Calculated properties

formula	space group	case	method	result
TaNbSi3C5	P3m1	at 6 GPa	PBEsol+DMFT	largest lasting moment of a d shell in the paramagnet 0.084 μB; largest instantaneous moment of a d shell 1.628 μB; mass enhancement of the quasiparticles 1.023
PtPd$_{3}$	P$\bar{6}$m2	lattice fixed to that of PtAu$_{3}$	PBEsol+DMFT	largest lasting moment of a d shell in the paramagnet 0.138 μB; largest instantaneous moment of a d shell 0.733 μB; mass enhancement of the quasiparticles 1.208
VBr$_{2}$ (vanadium(II) bromide)	P$\bar{3}$m1	-	PBEsol+DMFT	largest lasting moment of a d shell in the paramagnet 2.991 μB; largest instantaneous moment of a d shell 3.075 μB
MoIr	Cmmm	-	PBEsol+DMFT	largest lasting moment of a d shell in the paramagnet 0.082 μB; largest instantaneous moment of a d shell 1.761 μB; mass enhancement of the quasiparticles 1.072
VNbCN	P4/nmm	-	PBEsol+DMFT	largest lasting moment of a d shell in the paramagnet 0.200 μB; largest instantaneous moment of a d shell 1.775 μB; mass enhancement of the quasiparticles 1.213
YNi$_{2}$SiP	I4mm	-	PBEsol+DMFT	largest lasting moment of a d shell in the paramagnet 0.035 μB; largest instantaneous moment of a d shell 0.972 μB; mass enhancement of the quasiparticles 1.151
TaZr2MoP4	Pmm2	-	PBEsol+DMFT	largest lasting moment of a d shell in the paramagnet 0.092 μB; largest instantaneous moment of a d shell 1.746 μB; mass enhancement of the quasiparticles 1.018
MnAgGa	P63/mmc	on the lattice of MnCuGa	PBEsol+DMFT	largest lasting moment of a d shell in the paramagnet 2.902 μB; largest instantaneous moment of a d shell 3.199 μB